1. Si₂V [P6₂22, #180], freestanding 2.32-nm-thick (0001)-oriented thin film, 11-layer slab at 300 K, current in the [101̄0] direction: RPBE on rescaled r2SCAN geometries (remark: not checked against measurements) ballistic electrical conductance per unit transverse length 9.90 G₀/nm, Sharvin conductance per unit cross section G_Sh/A 0.327 ×10¹⁵ S/m², per-area ballistic conductance ratio (G/A)/(G/A)_bulk 0.797, electrical conductivity normalized to the bulk value for the same constant relaxation time 0.741, relative contribution of the majority spin channel to the total ballistic conductance 48 %
2. hydroxylated MgO(111) surface with 13.1 bridging OH groups per nm², Cl atom (bonded to Zr; accepting an H bond from O; one of 4 alike) of intact adsorbed ZrCl4, at a coverage of 1.09/nm²: PBEsol ΔSCF on r2SCAN+rVV10 geometries (remark: not checked against measurements) Cl 2p3/2 XPS chemical shift referenced to the Cl atom bonded to Zr in the free ZrCl₄ molecule -5.24 eV
3. 4H-CSi [P6₃mc, #186], point defect Ca_{Si}, 4H polytype, charge -1, spin 1/2, on the quasi-cubic site of Si, about Cs symmetry, nucleus: Ca with 5 C at 2.23 to 2.95 Å, part of the defect, 2.23 Å from the atom with the most spin: DFT-HSE06 quadrupole coupling constant e²qQ/h of ⁴³Ca -3.11 MHz, EFG asymmetry parameter η 0.22, atomic spin population (Voronoi partitioning) 0.067 electrons, s-orbital spin population in the atom's PAW sphere 0.002 electrons, p-orbital spin population in the atom's PAW sphere 0.015 electrons, d-projected spin magnetization within the atom's PAW sphere 0.049 electrons
4. cation-codoped polar orthorhombic HfO₂ containing Y (12.5% of cation sites) and Mo (6.25% of cation sites), unstressed, one Hf₂₆Y₄Mo₂O₆₄ SQS, +P to −P along the lowest unconstrained path located, 32 f.u. switched: r2SCAN+rVV10 (remark: not checked against measurements; the saddle is unconfirmed; its saddle is one of uniform reversal) polarization switching barrier 29.0 meV per formula unit
5. elementary step CH₃CH₂CH₂C* → CH₃CH₂CHC* + H* on the Si-terminated (210) surface of HfSi (cell with b < c < a): harmonic transition-state theory on RPBE//rev-vdW-DF2 log₁₀ of the forward rate constant k_f (s⁻¹) at 200 °C 7.6, log₁₀ of the forward rate constant k_f (s⁻¹) at 300 °C 8.5, log₁₀ of the forward rate constant k_f (s⁻¹) at 400 °C 9.2, 300 °C reverse rate constant per site at unit coverages, log10(k/s⁻¹) 10.3
6. hydroxylated monoclinic HfO2(001), with 7.6 bridging OH per nm², N atom (in C12H29N3Ta; bonded to C and Ta) of the adsorbed product of the step O-H* + Ta(NtBu)(NEt2)3 → O-Ta(NtBu)(NEt2)2* + HNEt2, coverage 0.95 per nm²: HSE06 ΔSCF on r2SCAN+rVV10 geometries (remark: not checked against measurements; the product may have lower forms) core-level N 1s binding-energy shift (relative to N bonded to C and Ta in gaseous Ta(NtBu)(NEt2)3) -0.14 eV
7. aqueous conversion of [Mo(C6H4O2)(OH)2(H2O)2] (distorted octahedral, triplet, ligand bound by 2 phenolic O) to [MoO(C6H4O2)(H2O)3] (octahedral, singlet, ligand bound by 2 phenolic O), balanced by liquid water; ligand, in any protonation state: catecholate: ωB97M-V/SMD//B3LYP-D4 with no outer waters (remark: not checked against measurements) standard Gibbs free energy change at 25 °C 10.6 kJ/mol
8. hexagonal CdSe, point defect Ptᵢ: DFT-HSE06 d_min(Pt–Se), q = +2 2.49 angstrom, d_min(Pt–Se), q = +1 2.36 angstrom, d_min(Pt–Se), q = 0 2.40 angstrom
9. reaction AlCl* → Al* + Cl* on Al-terminated D023-ZrAl3(110): optB88-vdW//rev-vdW-DF2 (remark: this method puts whole depositions too far uphill) reaction energy relative to isolated adsorbed species, without coadsorbate interactions -0.33 eV
10. Al₃Cu₂ [P3̄m1, #164], N at a vacancy of Cu near Cu on Al's site, replacing one 1a Al atom: DFT-PBEsol (remark: not checked against measurements; may depend on the cell's size) formation energy relative to the N_i–V_Al pair, vacancy on the 1an Al site -1.29 eV
11. MoO₂Cl* → MoO₂* + Cl* on O-precovered, Si-terminated Mo₃Si(110) (8.9 O/nm²), surface cell area 1.35 nm²: optB88-vdW//rev-vdW-DF2 (remark: the same calculation in rev-vdW-DF2 missed its lab check on clean surfaces' barriers; the layer has a lower arrangement that the search missed; the surface itself rearranges; the layer rearranges into a higher form than its reference, and a lower one may exist) transition-state destabilisation relative to the clean surface, both energies referenced to the gas (positive = less stable) 0.48 eV
12. Ir [Fm3̄m, #225], brittle cleavage along a (111) sheet of Cd solutes occupying Ir lattice sites, 3.91 Cd atoms/nm² (1 per 4 primitive surface cells), charge-neutral supercell, cleaved between atomic layers 2.22 Å apart, Cd on the relaxed cleavage surface: DFT-r2SCAN Bader charge on Cd 0.56 e, minimum Cd-Ir distance 2.831 angstrom, Cd height above the topmost host atom 0.79 angstrom
13. interstitially incorporated Hf in amorphous Ti₄₂Si₈N₅₀, geometry-optimized from the largest cavities, site average: PBEsol on r2SCAN geometries (remark: the same calculation in r2SCAN missed its lab check; a learned potential made the glass; some hops end in hardly any well; single hops understate the barrier to diffusion) minimum single-hop barrier 1.68 eV, solution energy at the saddle point of the lowest-barrier hop, relative to bulk Hf -0.39 eV
14. zinc blende GaN with Mg on 25% of the cation sites and Mo on 8.33% of the cation sites, stress-free, one quasi-random Ga32Mg12Mo4N48 cell: DFT (LDA) (remark: not checked against measurements) energy relative to the wurtzite phase -19.4 meV per formula unit
15. Ag [Fm-3m], in tension along [211], other stresses relaxed: DFT-r2SCAN (remark: past the first instability in r2SCAN) stiffness of the softest long-wavelength acoustic mode at a tensile strain of 10% -3.2 GPa, stiffness of the softest long-wavelength acoustic mode at a tensile strain of 15% -8.9 GPa
16. an extra He atom in amorphous Ta4N5, in one cell, at the most stable site, with nearby atoms N 2.44, N 2.44, N 2.47, N 2.49, N 2.51, N 2.51, Ta 2.59, Ta 2.71, Ta 2.76, Ta 3.08, Ta 3.18 Å away, without zero-point energy: RPBE on rescaled r2SCAN geometries (remark: not checked against measurements; a learned potential made the glass) solution energy at the most stable site per atom, from He gas 0.79 eV
17. V_N–F complex near the Al₂O₃/GaN(0001) interface, 6.2 Å deep in GaN, interface 2, N-face (0001̄) GaN/Al₂O₃: DFT-r2SCAN (remark: one site in one model; shallow levels aren't counted) stable charge state at the VBM of GaN 2 e, most stable defect charge when the Fermi energy is at the bottom of the GaN conduction band 0.00 e
18. a-GaZnO (Ga:Zn = 1:1), O atom (of a hydroxyl; neighbours Ga at 1.90 Å (which has 5 O), Zn at 2.02 Å (4 O); H at 0.973 Å; 0.97 Å from the defect) at interstitial H (charge +1; as a hydroxyl; nearest metals Ga at 2.4 Å, Ga at 2.4 Å, Zn at 2.5 Å, Zn at 2.6 Å and Zn at 2.9 Å), 1 eV line broadening, absolute energy scale set by the measured peak of ZnO: r2SCAN with half a core hole (remark: such values missed their lab check; a learned potential made the glass) leading-edge position of the O K-edge XAS at σ_abs = 0.25 Mb 533.91 eV, O K-edge XAS centroid (528–548 eV) 540.55 eV, oxygen K-edge absorption peak energy (1st of 3 peaks) 536.2 eV, energy of the 2nd of 3 peaks in the O K-edge XANES 539.9 eV, position of the 3rd of 3 oxygen K-edge X-ray absorption peaks 542.1 eV
19. the aqueous cleavage of the Ge-Si bond of GeH2(SiH3)-SiH3 (a cluster model of SiGe) by HF2⁻, no further explicit waters, etchant at 1 mol/L, direct path with no adduct: ωB97M-V/C-PCM//B3LYP-D4 (remark: this method missed its lab check; with so few waters the barrier may be far off; ωB97M-V's barriers for Ge and SiGe are far above those from measured etch rates) ΔG‡ at 25 °C (maximum rise in G from the reactants or any prior minimum) 142.7 kJ/mol, log10 k (Eyring, per bond, k in s⁻¹, 25 °C, 1 M etchant) -12.2
20. bare Ru(0001), band of the antisymmetric C-H stretch of CH3 bonded to three Ru (2 modes per cell) at the reacting site after the step NMe2* → NMe* + CH3* (earlier: NMe2 is adsorbed alone), 1.0 nm² cell: r2SCAN+rVV10 (remark: such values missed their lab check in r2SCAN+rVV10; the product may have lower forms) harmonic vibrational frequency (intensity-weighted average) 2843 cm-1, anharmonic wavenumber estimated from a Morse potential 2697 cm-1, ω_harm (D in place of H) 2098 cm-1
21. an extra Re atom in amorphous W39Si23N38, relaxed from the largest voids, mean over sites: DFT-r2SCAN (remark: not checked against measurements; a learned potential made the glass; the glass settled further at some sites) heat of solution relative to bulk Re 0.86 eV
22. He/1H-MoTe₂ (one He atom, pristine free-standing monolayer), at the TS for diffusion through the layer: r2SCAN+rVV10 highest harmonic wavenumber of the guest with the sheet frozen 662 cm-1, 2nd highest harmonic vibrational frequency of the guest (sheet fixed) 552 cm-1, imaginary frequency along the reaction coordinate with the sheet fixed 345 cm-1
23. polar orthorhombic ZrO₂ (space group 29) with cation-site Y at 12.5% and compensating O vacancies on 3.12% of the O sublattice, film constrained in plane to the (111) net of the polar phase, biaxially strained by 0%, own lowest-energy orientation, alloy modeled by one Zr₂₈Y₄O₆₂ SQS: DFT (LDA) (remark: not checked against measurements; a more distorted form of the stress-free polar phase is lower) total energy relative to the ferroelectric orthorhombic (Pca2_1) film 0.0 meV per formula unit
24. CuI [F4̄3m, #216], under (111)[1̄1̄2] shear, all other stress components relaxed: RPBE (remark: not checked against measurements) shear strain (engineering) at peak stress 23.4 %
25. BN [F-43m], Cr on B's site, charge -1, spin 2, about Cs symmetry, nucleus: B with 4 N at 1.50 to 1.59 Å, 2.59 Å from the atom with the most spin: DFT-HSE06 atomic spin population (Voronoi partitioning) 0.013 electrons, s-orbital spin population in the atom's PAW sphere 0.002 electrons, p-orbital spin population in the atom's PAW sphere 0.005 electrons
26. product adduct Sb(N(CH₃)₂)2Cl···HN(CH₃)₂ of the gas-phase protolysis of Sb(N(CH₃)₂)3 by HCl, singlet state: r2SCAN-D4//ωB97X-D3(BJ) (remark: not checked against measurements) ΔH_298 with respect to the isolated reactants -117.5 kJ/mol
27. initially bare α-MoO₃(010) with 5.4 × 10¹⁴ O atoms/cm² each replaced by 2 Cl, reaction O(surface) + Cl2(g) → 2 Cl(surface) + 1/2 O2(g), 1.29 nm² surface cell: RPBE//r2SCAN+rVV10 (remark: not checked against measurements; a rebuilt layer, which a real surface needn't reach; the slab may be too thin) mean differential reaction energy over the range from zero to this coverage 0.53 eV
28. a-InGaO (In:Ga = 3:1), O atom (neighbours Ga at 1.86 Å (which has 5 O), In at 2.19 Å (6 O), In at 2.23 Å (4 O), In at 2.24 Å (6 O); 3.26 Å from the defect) at an O vacancy holding one H (charge -1; as H on metal; the missing O was bonded to 4 In; nearest metals In at 2.0 Å, In at 2.3 Å, In at 2.3 Å, In at 2.3 Å and In at 3.6 Å): r2SCAN ΔSCF (remark: not checked against measurements; a learned potential made the glass; it may ionize in a larger cell; metals trap two of the electrons, and in HSE06 such forms are almost never as stable as charge +1; without the cell's charged background, about 0.2 eV higher per unit of positive charge) O 1s chemical shift in binding energy, referenced to the average of all O sites in the defect-free film -0.60 eV
29. α-AlF3(01-12) at its sixfold site, ligand transfer F* + Al(CH3)3 → CH3* + AlF(CH3)2, which hands CH3 to a top Al atom (originally bonded to 6 F; already with 1 CH3 in place of as many F), 1.92 nm² cell: RPBE//r2SCAN+rVV10 (remark: not checked against measurements; the ligand ends on another atom) reaction energy ΔE = E(separated products) − E(separated reactants) 0.85 eV
30. Nb_2/GaAs(110) (clean surface), lowest total energy among the structures sampled, no cluster-surface reaction: rev-vdW-DF2 (remark: the same calculation in r2SCAN+rVV10 missed its lab check; an atom lies within the surface; rests on an intact structure that is metastable against reacting with the surface; the program warned about an electronic state) E_b = (E_slab + n E_atom − E_cluster/slab)/n 5.48 eV
31. β-Si₃N₄(0001) termination carrying 6.0 NH₂ + 6.0 NH per nm², O atom (in C4FeO4; bonded to C; one of 4 alike) of the adsorbed product of the step Fe(CO)5 → Fe(CO)4* + CO, at a coverage of 0.67/nm²: PBEsol ΔSCF on r2SCAN+rVV10 geometries (remark: not checked against measurements; the product may have lower forms; less sure, as electrons probably drifted into a level that the hole pulls down) O 1s CLS relative to gas-phase Fe(CO)₅ (O bonded to C, averaged over 5 atoms) -3.03 eV
32. interstitially incorporated La in amorphous Zr₂Al₂O₇, q = +3, ensemble mean over amorphous models, lowest-energy site in each: DFT-r2SCAN (remark: a learned potential made the glass) Bader charge of La 2.20 e, net spin moment 0.0 μB